DFT results

Calculations on tetragonal Ni2CuIn [P4/mmm] with vdW-DF3-opt2 yield an electronic density of states near the Fermi level (within about 0.2 eV) of 0.349 states/eV per atom, a Fermi-surface average of vF of 4.376 10⁵ m/s, a modulus of rigidity (Hill average) of 66.71 GPa, a Young's modulus (Voigt–Reuss–Hill average) of 175.2 GPa, an elastic tensor component C11 of 218.6 GPa and an elastic tensor component C12 of 116.8 GPa.

With HSE06 hybrid DFT, we obtain for monoclinic La2Ag2O5 [C2/m] (biaxially strained by -4.5% in the (100) plane, cell otherwise fixed) an electronic density of states near the Fermi level (within about 0.2 eV) of 0.181 states/eV per atom, a total energy per atom referenced to zero strain of 70.86 meV/atom and a mean in-plane stress (negative in compression) of -18.65 GPa.